Calculated properties

In4AsP3 (P-43m, no. 215), (110) surface plane, outermost layer In2P2, subsurface In2AsP, from the bulk band edges / HSE / ionization potential 5.5 eV
double perovskite Ba2CaTeO6, La replacing Ca, optimal growth conditions for forming the defect / r2SCAN with HSE06 band edges / formation energy with Fermi level in mid gap -0.09 eV
Mg6Cu16Si7 (Fm-3m, no. 225), paired Cu-on-Si and Si-on-Cu antisites, charge: 0 / r²SCAN / energy to exchange two nearby atoms 1.03 eV
double perovskite Sr2CdWO6 (P21/c, no. 14), (001) surface plane, outermost layer a half-occupied layer of Sr, subsurface O / r²SCAN / computed gap at face 3.23 eV
pyrite-type MgSe2 (Pa-3), O on Se's site / r2SCAN with HSE06 band edges / unpaired electrons (charge 0) 0.00 / unpaired electrons (charge -1) 1 / unpaired electrons (charge -2) 0.00
gamma-Sr2GeSe4, Sb replacing Ge / HSE / transition level above valence band (+1/0) 1.84 eV / transition level below conduction band (+1/0) 0.87 eV / transition level above valence band (0/-1) 2.04 eV / transition level below conduction band (0/-1) 0.66 eV
InAlN2 (Pmc21, no. 26), N vacancy, lattice site 2a (0 0.19 0.59), host decomposition products as atomic reservoirs / r2SCAN with HSE06 band edges (remark: further charges may be stable) / formation energy with Fermi level in mid gap 1.80 eV
YCu2O4 (I41/a, no. 88), (110) surface plane, outermost layer O, subsurface 2 Cu, from the bulk band edges / HSE / ionization potential 6.8 eV